Computed values

ordered In2Se2.5S0.5 (Cm), [010] axis strained uniaxially by +1.2% by r²SCAN+D3(BJ) -> lattice constant a 18.86 Å, lattice constant b 3.956 Å, lattice constant c 6.899 Å, density 5.749 g/cm³, mean distance to the nearest neighbour 2.606 Å, shortest distance from Se to its first shell of neighbours 2.621 Å
Zn5AgSi (P4/mmm) by hybrid DFT (HSE06) -> density of states within about 0.2 eV of the Fermi level 0.191 states/eV per atom
BiTiS2 (P-6m2), strained +1.8% in shear between [11-20] and [0001] by WC (remark: doubtful) -> mean Fermi velocity 3.964 10⁵ m/s
HfSn2GeO8 (C2/m), on the lattice of HfTi2GeO8 by hybrid DFT (HSE06) -> calculated band gap 4.79 eV
In4HgAs4S (R3m) by optB88-vdW -> volume 29.6 Å³/atom
ZnPdBaSi (R3m) by hybrid DFT (HSE06) -> volume 23.8 Å³/atom
GaIn2Te3 (P-3m1), (0001) in-plane biaxial strain of +1% by DFT (r2SCAN) -> phonon-limited resistivity at 300 K 39.1 μΩ cm
Ga8PdNi3 (Pm-3m) by MACE-MPA-0 (machine-learned potential) -> energy of formation -0.35 eV/atom
ReVSb4 (Cm) by DFT (r2SCAN) -> mean distance from the Re site to its 9 nearest neighbours 2.861 Å
IrLiS2 (R-3m) by PET-MAD-S 1.6 (machine-learned potential) -> volume 15.9 Å³/atom
B3P2Sb (P3m1), (0001) in-plane biaxial strain of +0.75% by DFT (r2SCAN) -> volume 13.9 Å³/atom
InGaAl2N4 (I-4), -1.5% biaxial strain in the (001) plane by MS0 -> energy relative to the unstrained cell 5.268 meV/atom, mean in-plane stress, positive in tension -4.404 GPa